Calculated properties

Formula	Symmetry	System	Theory	Remark	Result
one Ca atom on free-standing monolayer 1H-MoS2 with O substituting both S atoms of one column	-	-	HSE06+rVV10 on r²SCAN+rVV10 geometries	the same calculation in r2SCAN+rVV10 missed its lab check; may not be converged	Eb at the lowest-energy site, relative to the free atom (positive = bound) 2.41 eV; saddle-point energy for permeation relative to the free atom 2.94 eV; energy change from an adatom on the pristine sheet to the most stable site -0.87 eV; relative energy of the pass-through transition state (zero: adatom on pristine sheet) 4.48 eV
reaction Cu(P(CH3)3)(Cp)* → Cu(cyclo[CCHCHCHCH])(P(CH3)3)* + H* on Al-terminated θ-CuAl2(001) precovered with 2.7 CH3CH(CH2)CH3 per nm²	-	cell cross-section 1.83 nm^2	RPBE//rev-vdW-DF2	the barrier may be far too high, as the path may not begin at the reactant's lowest pose; the surface itself rearranges; the search may have missed a lower arrangement of the layer	ETS relative to the gas-phase reactant 1.44 eV; ETS(covered) − ETS(clean), both relative to the gas phase 0.92 eV
dissociation of Rh(cyclo[CCHCHCHCH])(COD)* into Rh(COD)* and cyclo[CCHCHCHCH]* on the Rh(100) surface	-	cod: 1,5-cyclooctadiene	RPBE//rev-vdW-DF2	an adsorbate's ring lies on the surface, and has nearly left its metal	transition-state energy relative to the adsorbed reactant 0.33 eV
non-crystalline In–Ga–Zn oxide with [In]:[Ga]:[Zn] = 4:2:3	-	In atom (neighbours O at 2.09, 2.19, 2.20 and 2.30 Å; H at 1.76 Å; nearest metal Ga at 3.18 Å; 1.76 Å from the defect) at an O vacancy holding one H (charge -1; as H on metal; the missing O was bonded to 1 In, 1 Ga and 2 Zn; nearest metals Ga at 1.7 Å, Zn at 1.9 Å, Zn at 1.9 Å, In at 2.6 Å and Ga at 3.2 Å)	r2SCAN	such values missed their lab check, which had only other elements; a learned potential made the glass; metals trap two of the electrons, and in HSE06 such forms are almost never as stable as charge +1	¹¹⁵In nuclear quadrupole coupling constant (C_Q) -320 MHz; ηQ 0.27
AlN (aluminum nitride)	-	substitutional Si impurity at the Al site paired with a native N interstitial, charge +1, spin 1/2, about Cs symmetry, nucleus: Si with 4 N at 1.70 to 1.76 Å, part of the defect, 1.7 Å from the atom with the most spin	DD-PBE0 on HSE06 geometries	the isotropic part lacks core polarization	²⁹Si isotropic hyperfine coupling constant 19.6 MHz; axial component b of the ²⁹Si hyperfine tensor (A∥ = a + 2b) 0.81 MHz
reaction Co(tmeda)Cl2* → Co(tmeda)Cl* + Cl* on Si-terminated CoSi2(111) precovered with 6.1 Co per nm²	-	1.49 nm² cell, tmeda: tetramethylethylenediamine	rev-vdW-DF2	this method missed its lab check on clean surfaces' barriers; the saddle has no imaginary mode on a rigid slab; the clean surface was searched harder than the layer; the clean surface's value is doubtful; it binds differently on the clean surface	ETS(covered) − ETS(clean), both relative to the gas phase -0.31 eV
clean TiN(100)	-	Cl atom (bonded to Ti of the surface; one of 2 alike) of reacted WCl6 (split into Cl4W (on N and Ti) and 2 × Cl (on Ti)), surface coverage 0.86 nm⁻²	r²SCAN+rVV10	other products may be lower	interatomic distance of the Cl-Ti bond (adsorbate to substrate) 2.30 angstrom; perpendicular height above the outermost heavy atom of the adsorbate-free substrate 2.4 angstrom
ZnO (wurtzite), Na content 25% and In content 25% of cation sites	-	fully relaxed, single Zn24Na12In12O48 SQS	HSE06	this method missed its lab check	calculated band gap Eg (counting any defect levels) 1.74 eV
amorphous In-Ga-Zn oxide (In:Ga:Zn = 1:3:2)	-	O atom (bonded to 1 In and 2 Ga; 3.33 Å from the defect) at an O vacancy with one H 2.6 Å away (charge -1; as H on metal; the missing O was bonded to 1 Ga and 3 Zn; the metals nearest to the vacant site are Ga at 1.5 Å, Zn at 1.7 Å, Zn at 1.8 Å, Zn at 3.0 Å and Ga at 3.3 Å)	LAK on r²SCAN geometries	such values missed their lab check; a learned potential made the glass; metals trap two of the electrons, and in HSE06 such forms are almost never as stable as charge +1	¹⁷O NMR quadrupolar coupling parameter C_Q 4.05 MHz
borophosphosilicate glass (Si28B6P4O75, B:P:Si = 3:2:14)	-	reaction P-O + HCl → P-Cl + H-O of one molecule with one P-O bond, one representative bond, r = 1.57 Å, attacked atom P (neighbors O ×4), leaving atom O (neighbors P ×1, Si ×1, bond angle 123°)	r²SCAN+rVV10	this method missed its lab check on reaction energies; the glass is a bond-switching model	energy of the product minus that of the free molecule plus the empty glass 0.66 eV
interstitial H near the interface of amorphous HfO2 on monolayer WS2	-	0.4 Å into the monolayer WS2 from interface 2, bonded to 1 O at charge +1, bonded to 1 Hf at charge -1	TASK	one site in one model; the same calculation in HSE06 missed its lab check	effective correlation energy U_eff at charge state 0 -2.62 eV
a bilayer of GaSe-type Ga2SSe (S-Ga-Ga-Se from the bottom) on ZrS2 in AbC BccB stacking	-	sites lettered from the bottom, anions in capitals, strained to a common lattice	optB86b-vdW	not checked against measurements	E_VBM − E_vac (top side) -5.973 eV; conduction band edge Ec relative to the vacuum level on the upper side -5.159 eV
interstitial O in amorphous Ga-Zn oxide (Ga:Zn = 5:1)	-	at a site where it rests at charge 0 as a peroxide ion, with O bonded to Ga at 1.92 Å, Ga at 2.02 Å, and O bonded to Zn at 1.99 Å, Ga at 2.05 Å, Fermi level at the conduction band minimum, against ½O2	HISS	a learned potential made the glass; not checked against measurements, and a related check on crystals missed; one site in one model	defect formation energy, q = 0 1.65 eV; defect formation energy, q = -2 -3.27 eV
amorphous InGaO_x (In/Ga = 1/2)	-	O atom (neighbours Ga at 1.88 Å (which has 5 O), In at 2.06 Å (6 O), In at 2.17 Å (6 O); 3.12 Å from the defect) at an O vacancy (charge 0; the missing O was bonded to 3 Ga; nearest metals Ga at 1.5 Å, Ga at 1.5 Å, Ga at 2.4 Å, Ga at 3.0 Å and Ga at 3.0 Å), broadening of 1 eV, energy axis shifted so the ZnO peak matches experiment	r²SCAN with a full core hole	such values missed their lab check; a learned potential made the glass	O K-edge absorption onset at a cross section of 0.25 Mb 531.38 eV; O K-edge absorption centroid position in the 528–548 eV window 538.80 eV; photon energy of the 1st of 5 absorption maxima at the oxygen K edge 532.6 eV; O K-edge XAS peak position (peak 2 of 5) 534.4 eV; E_peak (O K-edge absorption, peak 3 of 5) 537.1 eV; oxygen K-edge absorption peak energy (4th of 5 peaks) 540.7 eV
decomposition of surface-bound Ir(CH2CHCH2)(CO)3 to surface-bound Ir(CH2CCH2)(CO)3 and H on Ir(211) with 7.7 coadsorbed CO per nm²	-	cell cross-section 1.82 nm^2	optB88-vdW//rev-vdW-DF2	the same calculation in rev-vdW-DF2 missed its lab check on clean surfaces' barriers	ETS relative to the gas-phase reactant -2.52 eV; ETS(covered) − ETS(clean), both relative to the gas phase 1.26 eV
HfB2 (hafnium diboride)	P6/mmm	AlB2-type, (0001)[2-1-10] shear, other stress components relaxed	RPBE	not checked against measurements	engineering shear strain at peak shear stress 28 %
amorphous InGaZnO4 with 6.9 OH groups/nm²	-	C atom (in a molecule with no bond to the surface; bonded to 3 H and C; one of 4 alike) of intact adsorbed SiH3(NiPr2), surface coverage 0.86 nm⁻²	PBEsol ΔSCF on r²SCAN+rVV10 geometries	not checked against measurements; one small patch, and a learned potential made the glass; the surface is metastable, as it has a lower form	C 1s BE shift (reference: C attached to C and 3 H in SiH3(NiPr2) vapor) -0.73 eV
V_O–N pair near the monoclinic HfO2(001)/amorphous SiO2 heterointerface	-	d = 1.5 Å from interface 1 into m-HfO2	HSE06	one site in one model; not checked against measurements	nitrogen binding energy (positive when bound, relative to the free atom) for a charge-conserving reaction at q = 0 6.47 eV; nitrogen binding energy (positive when bound, relative to the free atom) for a charge-conserving reaction at q = -1 9.70 eV; binding energy (positive if bound) relative to a free N atom (Fermi level at the CBM of monoclinic HfO2) 9.70 eV
gaseous Se(SiMe3)Cl	-	name: chloro(trimethylsilyl)selenium	G0W0@ωB97X-D3(BJ)//ωB97X-D3(BJ)	-	EB of occupied level 1 (numbered from the HOMO, degenerate levels grouped) 8.8 eV; EB of occupied level 2 (numbered from the HOMO, degenerate levels grouped) 10.1 eV; EB of occupied level 3 (numbered from the HOMO, degenerate levels grouped) 11.4 eV; EB of occupied level 4 (numbered from the HOMO, degenerate levels grouped) 12.3 eV; EB of occupied level 5 (numbered from the HOMO, degenerate levels grouped) 13.2 eV; EB of occupied level 6 (numbered from the HOMO, degenerate levels grouped) 13.9 eV
O-substituted Ge (Fd-3m, dopant site fraction 3.12%, dopant density 1.4×10²¹ cm⁻³)	-	periodic array of neutral dopants, at the undoped r2SCAN lattice, site symmetry mm2, no spin-orbit coupling, conduction band edge taken at L	TASK on r²SCAN geometries	not checked against measurements; the host is distorted throughout the cell; another form is close in energy, and other methods may prefer it; its carriers are neither clearly free nor bound; the valence band edge is ill-defined	calculated ⟨E⟩ − Ev of the impurity band in the bandgap 0.22 eV; calculated offset from the valence band maximum to the bottom of the in-gap dopant band -0.13 eV; calculated E_top − E_VBM for the impurity band in the gap 0.75 eV; in-gap impurity band filling 2 %; proportion of the impurity-induced gap states residing on oxygen 3 %; in-gap IB weight on the NN atoms of O 40 %
anatase TiO2(001) hydroxylated to 4.7 terminal OH groups/nm²	-	C atom (in C3H8O2Ti; bonded to H, O and 2 C) of the adsorbed product of the step (O)2Ti(OiPr)2* + H2O → (O)2Ti(OH)(OiPr)* + iPrOH (earlier: Ti(OiPr)4 binds at O-H and loses OiPr as iPrOH, then the grafted group loses OiPr as iPrOH to another O-H), surface coverage 0.78 nm⁻²	HSE06 ΔSCF on r²SCAN+rVV10 geometries	its lab check passed, but had no case like this; the real surface's full reconstruction is left out; the product may have lower forms	C 1s core-level binding energy (CLBE, from the surface's pre-adsorption vacuum level, aligned to one measured peak) 291.68 eV
silicon (100) surface in the 2×1 reconstruction with one fluorine atom at each end of every dimer	-	etch step (*Si)2(*SiF)SiF + NF3(g) → (*Si)(*SiF)SiF2 + *Si(NF2) (NF3 breaking the Si-Si back bond), supercell cross-section 1.18 nm²	HSE06-D3(BJ)//r²SCAN+rVV10	not checked against measurements	reactant adsorption energy (negative if bound) -0.12 eV; energy of reaction from isolated reactants to product at the most favorable site sampled -2.01 eV
reaction Mo(N(CH3)2)4(g) + 17/6 AlH3(N(CH3)3)(g) → Mo(s) + 17/6 AlH2(N(CH3)2)(g) + 17/6 N(CH3)3(g) + HN(CH3)2(g) + 3/4 H2(g) + 1/12 N2(g) + 1/3 CH4(g)	-	-	r²SCAN+rVV10//rev-vdW-DF2	this method missed its lab check, putting depositions too far uphill	reaction energy (electronic) -0.08 eV; reaction free energy at 200 °C with each gas at 1 bar -3.01 eV; reaction free energy at 300 °C with each gas at 1 bar -3.59 eV; reaction free energy at 400 °C with each gas at 1 bar -4.16 eV
Ge diffusion along the coincidence-site-lattice interface between Ru(0001) and Ti-terminated TiN(111)	-	16:13 surface unit cells, twist angle 13.9°, in-plane strain in TiN of 0.3% and 0.3%	r2SCAN	this method missed its lab check; an idealized interface	Q = E_f + Em along [2-1-10] (E_f = 0 if no defect must form) 3.59 eV; Q = E_f + Em along [01-10] (E_f = 0 if no defect must form) 3.59 eV; activation energy in the easiest direction minus the bulk value -0.86 eV; activation energy of the triple product sδD_gb minus that of bulk diffusion (easiest direction) -1.55 eV